Simulation summary

[r2SCAN on HSE06 geometries] wurtzite aluminium nitride (space group No. 186), Au on the Al site (AuAl), charge 0, spin 1, about C1 symmetry, nucleus: Al with 4 N at 1.88 to 1.90 Å, 3.12 Å from the atom with the most spin: e²qQ/h of ²⁷Al = 3.11 MHz, Voronoi atomic spin population ρ = 0.001 electrons
[r2SCAN on HSE06 geometries] alpha-aluminium oxide (space group No. 167), Li on the Al site (LiAl), charge -1, spin 1/2, about C1 symmetry, nucleus: Al with 6 O at 1.86 to 1.95 Å, 1.92 Å from the atom with the most spin: e²qQ/h of ²⁷Al = 4.06 MHz, Voronoi atomic spin population ρ = -0.006 electrons